First-principles data

According to r2SCAN, Sb incorporated on the Cu sublattice in cubic copper nitride in Pm-3m (1 of 24 replaced) has a lattice constant a of 3.810 Å, an average distance from the impurity site to the 2 nearest atoms of 2.676 Å and a ΔV/V (per-atom volumes) of 1.623 %.
At the HISS level, the monoclinic V2HfO6(110) surface in C2/m (film 6.5 angstroms in thickness) shows a CBM depth below vacuum of 3.93 eV.
At the r²SCAN+D3(BJ) level, a 2D form of hexagonal zirconium ditelluride in P63mc (1 ML) shows a density of states N(E) averaged over approximately E_F ± 0.2 eV of 0.254 states/eV per atom.
According to r²SCAN+rVV10, Ag incorporated on the Cu sublattice (site 2 of 3) in monoclinic InCu2ScO4 in C2/m (1 of 8 replaced) has an energy of substitution of 0.62 eV.
According to r2SCAN, the tetragonal InLa5Se4(100) surface in I4/m (film 9.7 angstroms in thickness) has a work function of 2.68 eV.
According to GFN1-xTB (tight binding), the neutral Ge vacancy (site 5 of 5) in orthorhombic SnGe11 in C222 (24 atoms/cell) has a density of states N(E) averaged over approximately E_F ± 0.4 eV of 0.341 states/eV per atom.
According to LDA, tetragonal ordered CuS0.5Te0.5 in I-42d has a formation energy of -0.01 eV per atom.
According to r²SCAN+D3(BJ)-ATM, the (100) surface of RbSnCl3 in P21/m (11.0 Å film) has a CBM depth below vacuum of 2.54 eV.
According to HSE06, a (001) slab of In2PdLa (roughly 11 Å in thickness, outermost In sites occupied by Sn) has a work function of 4.30 eV.
According to PBEsol, Co substituting for Al (site 1 of 2) in D022 TiAl3 in I4/mmm (1 in 27) has a density of states N(E) averaged over approximately E_F ± 0.4 eV of 0.574 states/eV per atom, a spin polarisation of the electronic states near the Fermi level of -5.60 %, a net μ_spin per cell of 2.299 μ_B and a maximum site-projected spin moment of 1.514 μ_B.
At the HSE06 level, tetragonal Ru2PrP2 in I4/mmm shows a theoretical band gap E_g of 0.00 eV.
At the DD-r²SCANH level, 2H-tungsten diselenide in P63/mmc shows a theoretical largest eigenvalue gap in the neighborhood of the Fermi level of 1.526 eV and a theoretical HOMO-LUMO energy gap ΔE_HL of 1.526 eV. In the lab, it shows a band gap of 1.2 eV (indirect).
According to HSE06, monoclinic Cu3Ag5 in Cm has a density of states N(E) averaged over approximately E_F ± 0.4 eV of 0.234 states/eV per atom.
According to PBEsol, the trigonal Pt2LaSrP2(11-20) surface in P-3m1 (film 6.2 angstroms in thickness) has a density of states N(E) averaged over approximately E_F ± 0.2 eV of 0.855 states/eV per atom.
According to HSE06, the monoclinic Al3InP2As2(010) surface in Cm (film 6.0 angstroms in thickness) has a γ_surf of 0.86 J/m².
At the PBEsol level, the neutral Hf vacancy in hexagonal ZrHfCSb in P63mc (32 atoms/cell) shows a density of states N(E) averaged over approximately E_F ± 0.4 eV of 0.446 states/eV per atom.
At the PBEsol level, rhombohedral Ca12EuSr in R-3 shows a formation energy of 0.02 eV per atom.
At the HSE06 level, P incorporated on the Se sublattice (site 3 of 8) in monoclinic ordered Hg0.125Zn0.875Se in Pm (1 of 16 replaced) (remark: doubtful: a missing or small moment may come from starting with too little spin, or none) shows a theoretical largest eigenvalue gap in the neighborhood of the Fermi level of 1.688 eV, a net μ_spin per cell of 0.000 μ_B and a maximum site-projected spin moment of 0.000 μ_B.
According to MGGAC, the (100) surface of InAl4N5 in I-4 (10.6 Å film) has a CBM depth below vacuum of 4.74 eV.
At the HSE06 level, orthorhombic IrV2WO8 in Imm2 shows a density of states N(E) averaged over approximately E_F ± 0.4 eV of 0.003 states/eV per atom and a maximum site-projected spin moment of 1.525 μ_B.
According to LDA, the (110) surface of IrCoGe2 in Fm-3m (4.2 Å film) (remark: doubtful: it includes the strain energy of another functional's geometry) has a γ_surf of 1.34 J/m².
According to r2SCAN, a neutral Si vacancy in YAuSi in P63mc (24-atom cell, from the pure elements) has a formation energy of 2.01 eV.
At the r2SCAN level, Cu incorporated on the Pt sublattice (10-fold site) in triclinic Al2Pt8Si in P-1 (1 of 24 replaced) shows an energy of substitution of 0.26 eV.
At the HSE06 level, the rhombohedral InRh2Ba(10-10) surface in R-3m (film 5.3 angstroms in thickness) shows a density of states N(E) averaged over approximately E_F ± 0.2 eV of 0.497 states/eV per atom.
At the HISS level, the tetragonal Al2SiTe(110) surface in I-42d (film 14.7 angstroms in thickness) shows a valence band maximum below the vacuum level of 5.57 eV.
According to r2SCAN, a (001) film of ScZr8 (about 9 Å thick, with Hf for the outermost Sc) has a work function of 3.83 eV.
At the rev-vdW-DF2 level, tetragonal InPd2Hf in P4/mmm (+1.6% biaxial strain in the (001) plane, indexed on the ordered cell) shows a density of states N(E) averaged over approximately E_F ± 0.4 eV of 0.531 states/eV per atom.
At the vdW-DF3-opt2 level, the monoclinic Al2Cu2Ni(010) surface in Cm (film 3.5 angstroms in thickness) shows a work function of 4.45 eV.
According to HSE06, a neutral In-on-Zn antisite in Ag3Zn3In in P63/m (28-atom cell, from the pure elements) (remark: doubtful: it includes the strain energy of another functional's geometry) has a formation energy of 0.38 eV.
According to PBEsol, triclinic Cd4P7Te in P1 (distant pair) has a pair interaction energy E_int (negative values indicate attraction) of -0.429 eV.
According to SCAN+rVV10, PtPd9Bi2 in P4/mmm has a density of states N(E) averaged over approximately E_F ± 0.4 eV of 0.966 states/eV per atom.
At the HSE06 level, a (100) slab of Al2AuPtLa (thickness t ≈ 9 Å (ordered-cell indices), Mg substitution at the outermost Al sites) shows a density of states N(E) averaged over approximately E_F ± 0.2 eV of 0.471 states/eV per atom.